Calculated properties

compound & symmetry & case & method & remark & result \\
\hline
In-Ga-Zn oxide (amorphous, 1:2:1 metal atomic ratio) & - & O atom (bonded to 1 Ga and 2 Zn; to 1 In, 1 Ga and 2 Zn without the defect; 2.96 Å from the defect) at interstitial H (charge -1; as a hydroxyl; nearest metals Ga at 2.4 Å, Zn at 2.6 Å, In at 3.0 Å, Ga at 3.1 Å and Ga at 3.5 Å) & DFT-r2SCAN & such values missed their lab check; a learned potential made the glass; it may ionize in a larger cell; metals trap two of the electrons, and in HSE06 such forms are almost never as stable as charge +1; the sign means little, as η is near 1 & ¹⁷O C_Q 4.60 MHz; quadrupolar asymmetry parameter η_Q 0.92 \\
CuCl surface with (110) orientation & - & reaction Cu* + DME(g) → Cu(DME)* (DME = 1,2-dimethoxyethane) at a top Cu atom (originally bonded to 3 Cl), 1.60 nm² cell & HSE06-D3(BJ)//r2SCAN+rVV10 & not checked against measurements; the whole slab distorted, so it may not be the real surface & reaction energy of the ligand's uptake -0.80 eV \\
zinc-blende GaP & F-43m & Te on P's site next to interstitial H, charge +1, spin 1/2, about Cs symmetry, nucleus: P with 4 Ga at 2.36 Å, 2.36 Å from the atom with the most spin & DD-PBE0 on HSE06 geometries & this charge is never the stable one; the isotropic part lacks core polarization & isotropic component of the phosphorus-31 hyperfine tensor 65.9 MHz; b(³¹P) (A∥ = a + 2b) 11.8 MHz \\
rutile TiO2 & P42/mnm & Ag on Ti's site, charge -2, spin 1/2, about C2h symmetry, nucleus: Ag with 6 O at 2.10 to 2.30 Å, part of the defect and with the most spin & r2SCAN on HSE06 geometries & - & spin density integrated over the atom's Voronoi cell 0.470 electrons \\
MoO2Cl2 on SH/H-terminated Ge(100)-(2×1), one of each per dimer, with the SH groups all on one side of the dimer row & - & coverage 0.78 per nm², intact & r2SCAN+rVV10 & - & total Bader charge summed over the adsorbate atoms, net of nuclear charge -0.22 e; vacuum level shift ΔE_vac due to adsorption 0.33 eV \\
amorphous In-Zn oxide (In:Zn = 1:2) & - & O atom (bonded to 4 Zn; 3.71 Å from the defect) at interstitial H (charge -1; as a hydroxyl; nearest metals Zn at 2.2 Å, Zn at 2.2 Å, Zn at 2.6 Å, In at 2.7 Å and In at 2.9 Å) & DFT-r2SCAN & not checked against measurements; a learned potential made the glass; it may ionize in a larger cell; metals trap two of the electrons, and in HSE06 such forms are almost never as stable as charge +1; without the cell's charged background, about 0.2 eV higher per unit of positive charge; with the core hole its sign may differ & initial-state O 1s core-level shift (CLS) from the mean O binding energy in the defect-free film 0.07 eV; O 1s binding energy shift in the initial-state approximation, relative to the same atom without the defect 0.10 eV \\
reaction SiH4* + F* → SiH3* + HF* on Si-terminated MnP-type RhSi(011) (axes b < a < c) precovered with 10.1 F per nm² & - & 1.58 nm² cell & rev-vdW-DF2 & the layer has a lower arrangement that the search missed; the barrier may be too high, as the path starts above the reactants' lowest state; the surface itself rearranges; the layer rearranges into a lower form than its reference; may include a further rebuilding of the surface & d_TS(Si-H), breaking bond 2.06 Å; r(H···F) of the newly forming bond in the transition structure 1.41 Å; ν_imag of the transition state (magnitude, slab frozen) 1008 cm-1; q_Bader(ads) at the TS -0.08 e; ΔZPE‡ (forward) -0.09 eV \\
adsorbate-free β-Si3N4(0001) & - & C atom (in C11H22HfN3; bonded to 2 C and Hf, and to Si of the surface) of reacted HfCp(NMe2)3 (split into C11H22HfN3 (on N and Si) and H (on N)), coverage 0.67 per nm² & HSE06 ΔSCF on r2SCAN+rVV10 geometries & its lab check passed, but had no case like this; the surface is metastable, as it has a lower form; other products may be lower & binding energy E_b of the carbon 1s level with respect to the vacuum level of the surface without adsorbates (calibrated to one measured line) 289.78 eV \\
Ta2AlC & P63/mmc & F migration by the interstitial mechanism & RPBE on rescaled r2SCAN geometries & not checked against measurements & classical energy barrier to three-dimensional migration (no ZPE) 7.75 eV; 3D diffusion barrier with r2SCAN zero-point correction 7.78 eV \\
In-Ga-Zn oxide (amorphous, 1:4:1 metal atomic ratio) & - & In atom (bonded to 5 O; 2.84 Å from the defect) at interstitial H (charge -1; as H on metal; nearest metals In at 1.8 Å, Ga at 2.2 Å, Ga at 2.5 Å, Ga at 2.7 Å and In at 2.8 Å) & HSE06 on r2SCAN geometries & such values missed their lab check, which had only other elements; a learned potential made the glass; usually not the lowest form at this charge; includes a lasting rearrangement of the glass & nuclear quadrupole interaction constant C_Q(¹¹⁵In) -199 MHz \\
hydroxylated α-cristobalite SiO2(101) (4.9 OH/nm², as single silanols) with 0.6 HF/nm² added & - & recoil ejection of SiF from the surface, kick along the outward normal to the group SiF as a whole, which has 3 Si-O bonds to the surface and whose Si lies 3.13 Å below the highest atom, 1.63 nm² cell at 0 K, one trajectory after a recoil of 27.94 eV & r2SCAN molecular dynamics & - & potential energy gain after 5.08 fs 2.95 eV; potential energy gain after 10.34 fs 7.88 eV; potential energy gain after 16.95 fs 11.91 eV; potential energy gain after 24.15 fs 13.97 eV; potential energy gain after 32.2 fs 15.61 eV; potential energy gain after 41.64 fs 17.20 eV \\
HfSiO4 & I41/amd & Co on Hf's site, net spin 5 μB at charge 0 and 4 μB at charge -1 & DFT-r2SCAN & this method missed its lab check & (0/−) level relative to the valence band maximum 0.67 eV; (0/−) level's depth below the conduction band minimum 5.32 eV \\
clean (-111) surface of monoclinic HfO2 & - & one impact of a neutral 25 eV Ar atom, incident at 75° from the normal, on a line that passes 1.67 Å from Hf 0.9 Å below the top and 1.94 Å from O 0.4 Å below the top, slab at 0 K, depths below the host's highest atom, negative above it & r2SCAN molecular dynamics & the total energy wasn't well conserved; one trajectory, not a mean & slab kinetic energy at 1.2 fs 0.00 eV; slab kinetic energy at 7.1 fs 0.00 eV; slab kinetic energy at 13 fs 0.00 eV; slab kinetic energy at 18.9 fs 0.00 eV; slab kinetic energy at 24.8 fs 0.00 eV; slab kinetic energy at 30.7 fs 0.01 eV \\
gas-phase dissociative electron attachment e⁻ + ScCp2(SH) → ScCp2⁻ + SH & - & - & r2SCAN-D4//ωB97X-D3(BJ) & not checked against measurements; a ground state's spin is unsure & thermodynamic threshold (T = 0 K) 3.61 eV \\
the reactant complex of the gas-phase ligand exchange Pt(MeCp)(CH3)3 + Al(C2H5)3 → Pt(C2H5)(MeCp)(CH3)2 + Al(C2H5)2(CH3) & - & singlet & PBE0-D3(BJ)//ωB97X-D3(BJ) & not checked against measurements & enthalpy at 298 K with respect to the infinitely separated reactants -16.4 kJ mol⁻¹ \\
ZnGaInO4 & P2/m, #10 & lithium-nitrogen pair (Li_Zn–N_O), with its cations ordered, on the O site with 2 Ga + 2 Zn neighbours at a mean 2.03 Å, net spin 2 μB at charge +2 and 1 μB at charge +1, in a metastable form at charge +2 & DFT-r2SCAN & one charge is never the lowest (negative U); one charge would lose its carrier to a band; from an extrapolated curve; such values missed their lab check & Franck–Condon shift d_FC in charge state +2, from the geometry of charge state +1 0.99 eV; S (q = +2, from the q = +1 geometry) 43 \\
the gas-phase abstraction Cu(P(CH3)3)Cp + O → Cu(P(CH2)(CH3)2)Cp + OH & - & - & transition-state theory with Eckart tunneling on PW6B95-D3(BJ)//ωB97X-D3(BJ) & not checked against measurements; in ωB97M-V at 300 °C it's limited by collisions, so only an upper bound; overstated, as the saddle lies below the reactants; the pair may be trapped as a complex & log10(k_∞/cm³ molecule⁻¹ s⁻¹) at 100 °C -9.2; log10(k_∞/cm³ molecule⁻¹ s⁻¹) at 200 °C -9.2; log10(k_∞/cm³ molecule⁻¹ s⁻¹) at 300 °C -9.1; log10(k_∞/cm³ molecule⁻¹ s⁻¹) at 400 °C -9.1 \\
NiI2 adsorbate on Ni2Al3(10-11), Al-terminated & - & - & r2SCAN+rVV10//rev-vdW-DF2 & the same calculation in rev-vdW-DF2 missed its lab check on binding energies & adsorption Gibbs free energy ΔG_ads(T, p) at T = 200 °C and p = 10 Pa, harmonic approximation -4.16 eV; adsorption Gibbs free energy ΔG_ads(T, p) at T = 300 °C and p = 10 Pa, harmonic approximation -3.88 eV; adsorption Gibbs free energy ΔG_ads(T, p) at T = 400 °C and p = 10 Pa, harmonic approximation -3.61 eV \\
In-Ga-Zn oxide (amorphous, 1:1:4 metal atomic ratio) & - & O atom (bonded to 1 Ga and 3 Zn at 1.85 to 2.19 Å), defect-free, quenched sample 5 & DFT-r2SCAN & such values missed their lab check; a learned potential made the glass & ¹⁷O C_Q -2.98 MHz; quadrupolar asymmetry parameter η_Q 0.55 \\
Mo & Im-3m, #229 & periodically ordered alloy containing 1 Sb_Mo per 16 Mo lattice sites, neutral Mo15Sb cell of symmetry Pm-3m, in tension along [100], other stresses relaxed & DFT-PBEsol & - & true tensile stress at 1% strain 3.12 GPa; true tensile stress at 2.5% strain 7.40 GPa; true tensile stress at 5% strain 13.4 GPa; true tensile stress at 7.5% strain 18.2 GPa; true tensile stress at 10% strain 21.3 GPa; true tensile stress at 12.5% strain 22.6 GPa \\
4H-SiC & - & aluminum-boron pair (Al_Si–B_C), in its lowest form at each charge & DFT-r2SCAN & not checked against measurements & relaxation volume of the defect with charge +4, electron chemical potential at the VBM 1.0 Å3; defect relaxation volume in charge state +4 at E_F = E_CBM 2.4 Å3; change in formation energy per unit tensile biaxial strain in the (001) plane for charge state +4 with the Fermi level at the valence band maximum -162 meV/%; dE_f/dε (uniaxial stress ∥ [100], tensile ε > 0, q = +4, E_F = E_VBM) -65 meV/% \\
solid In2(C7H10F6NO2)2(Me)4 (C7H10F6NO2 has SMILES COCCNCC([O-])(C(F)(F)F)C(F)(F)F) & - & molecular crystal, space group P21/c, 2 formula units per primitive cell & r2SCAN+rVV10//rev-vdW-DF2 & the same calculation in rev-vdW-DF2 missed its lab check on differences between like compounds; melting and decomposition are ignored & log10(p_vap/Pa) at 150 °C 0.0 \\
the gas-phase ligand exchange WO2Cl2 + Ga(CH3)3 → WO2(CH3)Cl + Ga(CH3)2Cl & - & - & CCSD(T)//ωB97X-D3(BJ) & not checked against measurements & enthalpy change of the reaction at 298 K -29.8 kJ mol⁻¹ \\
Al(CH3) adlayer on the Al-terminated NiAl (100) facet & - & 1.0 nm² cell & r2SCAN+rVV10//rev-vdW-DF2 & not checked against measurements & average formation energy per adsorbate with respect to solid Al, CH4 gas and H2 gas, 1.0 adsorbates/nm² -0.50 eV; average formation energy per adsorbate with respect to solid Al, CH4 gas and H2 gas, 2.0 adsorbates/nm² -0.47 eV; average formation energy per adsorbate with respect to solid Al, CH4 gas and H2 gas, 4.0 adsorbates/nm² -0.44 eV; average formation energy per adsorbate with respect to solid Al, CH4 gas and H2 gas, 6.0 adsorbates/nm² -0.34 eV; average formation energy per adsorbate with respect to solid Al, CH4 gas and H2 gas, 7.0 adsorbates/nm² -0.26 eV; average formation energy per adsorbate with respect to solid Al, CH4 gas and H2 gas, 8.0 adsorbates/nm² -0.18 eV \\
ZrHfO4 & Pc, #7 & lanthanum-vacancy pair (La_Zr–V_O), on the O site with 1 Hf + 2 Zr neighbours at a mean 2.11 Å, net spin 0 μB at charge +1 and 1 μB at charge 0 & DFT-HSE06 & from an extrapolated curve; such barriers missed their lab check, and real ones can be far lower & classical electron trapping barrier from configuration-coordinate potential energy curves, defect charge +1 before capture 0.07 eV \\
gaseous Se(NEtMe)2 & - & name: bis(ethylmethylamido)selenium & ωB97X-D3(BJ) & - & vibrational zero-point energy 6.074 eV \\
TiBaO3 & P4mm, #99 & tetragonal perovskite structure, in tension along [111], other stresses relaxed & DFT-PBEsol & in r2SCAN the structure is unstable, or nearly so, even before it's strained & true tensile stress at 1% strain 1.49 GPa; true tensile stress at 1.75% strain 3.14 GPa; true tensile stress at 2.5% strain 4.63 GPa; true tensile stress at 5% strain 8.77 GPa; true tensile stress at 7.5% strain 11.7 GPa; true tensile stress at 10% strain 13.5 GPa \\
wurtzite AlN & P63mc & Si on Al's site next to a vacancy of N, charge -1, spin 1/2, about Cs symmetry, nucleus: N with 1 Si at 1.87 Å and 3 Al at 1.90 to 1.93 Å, 4.13 Å from the atom with the most spin, mean of 2 alike & DFT-HSE06 & - & ¹⁴N isotropic hyperfine coupling constant 8.75 MHz; dipolar hyperfine coupling T of ¹⁴N (A∥ = A_iso + 2T) 0.79 MHz; C_Q(¹⁴N) 1.00 MHz; electric field gradient asymmetry parameter 0.15; spin density integrated over the atom's Voronoi cell 0.018 electrons; s-projected spin magnetization within the atom's PAW sphere 0.003 electrons \\
GaAs & F-43m, #216 & P_Ga at the Ga core of the 90° Shockley partial dislocation, Burgers vector 1/6⟨112⟩, line along ⟨110⟩, glide plane (111), core structure: glide set, with the double-period reconstruction, one defect per 16.0 Å of line & DFT-r2SCAN & this method missed its lab check in Si; includes the potential of a charged line, which depends on the cell & binding energy to the dislocation in charge state +2 (positive = attractive) 1.77 eV; binding energy to the dislocation in charge state +1 (positive = attractive) 1.63 eV \\
La2Si2O7 (amorphous) & - & reaction Si-O + HBr → Si-Br + H-O of one molecule with one Si-O bond, lowest found in a search over such bonds & PBE0-D3(BJ) on r2SCAN+rVV10 geometries & the same calculation in r2SCAN+rVV10 missed its lab check on reaction energies; a learned potential made the glass; the search is unsure in glasses with a metal & energy of the product minus that of the free molecule plus the empty glass -0.61 eV \\
chlorine-passivated Si(100)-2×1 surface with one chlorine atom on each dimer atom & - & etch step (*Si)2SnCl2 + HCl(g) → (*Si)SnCl3 + *SiH (HCl breaking the Sn-Si back bond; once the site has reacted with 1 Cl2; Sn in place of the reacting Si atom), 1.18 nm² cell & r2SCAN+rVV10 & includes the strain of a crowded layer; its k-points omit Γ, so the gap may be too wide & slab HOMO energy vs. vacuum before the reaction step -6.19 eV; pre-reaction lowest unoccupied energy level of the slab with respect to vacuum -4.85 eV \\
one C atom replacing Si in the vicinity of the Al2O3/4H-SiC(0001) interface & - & 1.0 Å into the 4H-SiC from interface 1, the Si face, (0001), of 4H-SiC against Al2O3, at a site bonded to 3 C + 1 O & DFT-HSE06 & one site in one model & net spin polarization N↑ − N↓ in charge state +2 0.00 Bohr magnetons; minimum bond length at the C atom (C–O bond), charge state +2 1.333 Å; atomic charge of C in the intrinsic atomic orbital basis, charge state +2 0.43 e \\